DFT results

| Crystal | Space group | Method | Magnetic moment per atom [Bohr magnetons per atom] |
|---|---|---|---|
| orthorhombic Ga2FeS5 | Pmn21 | r2SCAN+rVV10 | 0.00 |